{"compound": "WO3", "space_group": "P21/c", "system": "Ru on W's site", "method": "DD-RSH-CAM", "distance from the Ru atom to its nearest neighbour, O (charge -1) [Å]": 1.74, "displacement of the Ru atom from the lattice site (charge -1) [Å]": 0.13, "distance from the Ru atom to its nearest neighbour, O (charge -2) [Å]": 1.76, "displacement of the Ru atom from the lattice site (charge -2) [Å]": 0.13, "distance from the Ru atom to its nearest neighbour, O (charge -3) [Å]": 1.91, "displacement of the Ru atom from the lattice site (charge -3) [Å]": 0.15}
{"compound": "gas-phase dissociation Hf(NEt2) → Hf + NEt2", "method": "ωB97M-V//ωB97X-D3(BJ)", "remark": "not checked against measurements; an atom's spin-orbit lowering may be too small", "bond dissociation energy at 0 K [eV]": 3.82}
{"compound": "HZO", "space_group": "#7", "system": "La_Hf-H_i associate, an ordered alloy, in its lowest form at each charge", "method": "r²SCAN", "remark": "not checked against measurements", "lowest principal value of the elastic dipole (positive if it expands the crystal) (charge -2, Fermi level at the valence band top) [eV]": 14.8, "middle principal value of the elastic dipole (positive if it expands the crystal) (charge -2, Fermi level at the valence band top) [eV]": 19.4, "highest principal value of the elastic dipole (positive if it expands the crystal) (charge -2, Fermi level at the valence band top) [eV]": 32.9}
{"compound": "amorphous SiO2 with 4.1 OH per nm²", "system": "band of the rock of CH3 bonded to Si (the highest in wavenumber of 3 such; 2 modes per cell) at the reacting site after the step O-H* + SiMe3(NMe2) → O-SiMe2(NMe2)* + CH4, 1.5 nm² cell", "method": "rev-vdW-DF2", "remark": "such values missed their lab check in r2SCAN+rVV10; one small patch, and a learned potential made the glass; the product may have lower forms", "harmonic wavenumber (intensity-weighted mean) [cm-1]": 820}
{"compound": "In in place of one Si atom 4.2 Å below the Si-terminated MnP-type RhSi(011) surface", "system": "axes b < a < c", "method": "RPBE on rescaled rev-vdW-DF2 geometries", "remark": "the same calculation in rev-vdW-DF2 missed its lab check on pure metals", "substitution energy (In taken from gaseous InH3 minus 3/2 H2, Si returned to solid Si) [eV]": 0.43}
{"compound": "Zr3NiO", "space_group": "Cmcm", "system": "r2SCAN structure, axes a < c < b", "method": "r²SCAN + Boltzmann transport with a constant mean free path", "remark": "this method missed its lab check; a component's sign depends on the scattering that is assumed", "ordinary weak-field Hall coefficient at 295 K (negative if electron-like) (field along a) [×10⁻¹⁰ m³/C]": -1.96, "ordinary weak-field Hall coefficient at 295 K (negative if electron-like) (field along b) [×10⁻¹⁰ m³/C]": -3.52, "ordinary weak-field Hall coefficient at 295 K (negative if electron-like) (field along c) [×10⁻¹⁰ m³/C]": 0.558, "ordinary weak-field Hall coefficient at 295 K (negative if electron-like) (averaged over directions) [×10⁻¹⁰ m³/C]": -1.64}
{"compound": "indium phosphide", "system": "Si_i center, charge +2", "method": "HSE", "on-site force constant of Si (in any direction) [eV/Å²]": 6.8}
{"compound": "F-substituted In2O3 (Ia-3, 4.17% of the O sublattice, dopant concentration 1.9×10²¹ cm⁻³)", "system": "periodic array of neutral dopants, at the undoped r2SCAN lattice, no spin-orbit coupling", "method": "r²SCAN", "remark": "not checked against measurements", "band velocity relative to the undoped band's (corrected for the array's band folding, at the Fermi surface)": 1, "spectral weight kept by the unfolded band (at the Fermi surface) [%]": 98, "share of the band on F (at the Fermi surface) [%]": 1.0, "share of the band on the replaced atom before doping (at the Fermi surface) [%]": 1.9}
{"compound": "low-density amorphous InGaZnO4 (5.24 g/cm³)", "system": "In atom (bonded to 4 O at 2.02 to 2.09 Å), defect-free, quenched sample 7", "method": "LAK on r²SCAN geometries", "remark": "such values missed their lab check, which had only other elements; a learned potential made the glass", "quadrupole coupling C_Q of ¹¹⁵In [MHz]": 275}
{"compound": "tungsten carbide", "space_group": "#187", "system": "free-standing (11-20) slab, 0.44 nm thick,, 3 atomic layers", "method": "r²SCAN", "remark": "magnetic here, unlike the bulk, perhaps spuriously; functionals differ widely on its moments; another spin state competes", "largest atomic magnetic moment [μB]": 0.22, "lowest atomic magnetic moment (negative if opposed to the largest) [μB]": -0.03, "net sum of the atomic magnetic moments (per 6-atom cell) [μB]": 0.44}
{"compound": "isolated neutral Si–Zr atom pair", "system": "lowest electronic state found, relative to the separate atoms", "method": "scalar-relativistic PBE0", "remark": "not checked against measurements", "interaction energy (0.2 Å apart) [eV]": 10364.4, "interaction energy (0.25 Å apart) [eV]": 6363.1, "interaction energy (0.3 Å apart) [eV]": 4145.3, "interaction energy (0.35 Å apart) [eV]": 2853.7, "interaction energy (0.4 Å apart) [eV]": 2055.7, "interaction energy (0.45 Å apart) [eV]": 1513.0}
{"compound": "organosilicate glass (SiCOH) with two methyl groups to three Si (modelled as Si27C18O45H54)", "system": "reaction Si-O + HBr → Si-Br + H-O of one molecule with one Si-O bond, at one 1.64 Å bond picked for a low product, with the attacked Si bonded to 3 O and 1 C, and the leaving O to 2 Si at an angle of 134° to the bond, with the molecule beside it, before it reacts", "method": "r²SCAN+rVV10", "remark": "the glass is a bond-switching model", "Bader charge of the attacked Si [e]": 3.15, "Bader charge of the leaving O [e]": -1.63, "Bader charge of the molecule's Br [e]": -0.24, "Bader charge of the transferred H [e]": 0.23}